First-principles data

SnGeSi (Imm2), +0.8% isotropic strain within the (100) plane by CHGNet 0.3.0 (machine-learned potential) (remark: doubtful: it relaxed to a cell whose proportions differ from the given one's by over 8%) => E(ε) − E(0) 0.334 meV/atom, average of the two in-plane principal stresses (tension taken as positive) 0.276 GPa